Computed values

Within optB88-vdW//rev-vdW-DF2, MoBr3 adsorbed on Mo(110) precovered with 8.0 O per nm² (1.12 nm² cell) (remark: the same calculation in rev-vdW-DF2 missed its lab check on clean surfaces; the layer rearranges into a higher form than its reference, and a lower one may exist) is found to have an adsorption energy (negative values indicate binding) of -4.46 eV.
Within r2SCAN+rVV10, a free-standing (011) film of 8 cation layers cut from polar orthorhombic (Pca21) HfO2 (polar axis c, with 3 HF taken up on each face per 37 Å² cell) (remark: the same calculation in HSE06 missed its lab check; sensitive to the arrangement of H; the k-mesh can miss a band edge) is found to have an ionisation energy from the bulk band edge (polarisation's positive face) of 6.81 eV and an ionisation energy from the bulk band edge (polarisation's negative face) of 8.57 eV.
gaseous PHBr2 (name: dibromophosphine) was studied in B2GP-PLYP-D3(BJ)//ωB97X-D3(BJ) (remark: not checked against measurements), where its IP_ad equals 9.29 eV, its VEA equals 0.07 eV, its EA (adiabatic) equals 1.63 eV and its E(neutral) − E(anion) at the anion's equilibrium geometry equals 3.69 eV.
Within rev-vdW-DF2, HF* dissociation to F* and H* on Ru/Si-terminated RuSi(110) (CsCl structure) (remark: this method missed its lab check) is found to have an Ea from the adsorbed reactant of 0.57 eV and a transition-state level on the energy profile, with the gas-phase reactant as zero of 0.39 eV.